Computed values

## gaseous bis(bis(trimethylsilyl)amido)tin (Sn(hmds)2), Sn atom (bonded to 2 N), free molecule
r²SCAN+rVV10 results
Sn-N bond distance: 2.09 Å